{"compound": "amorphous InGaZnO₄ with a low mass density of 5.53 g cm⁻³", "system": "O atom (bonded to 3 In at 2.01 to 2.59 Å), quenched structure 4, no defects", "method": "r2SCAN with semicore states", "remark": "such values missed their lab check; a learned potential made the glass", "NQCC C_Q for ¹⁷O [MHz]": 4.81}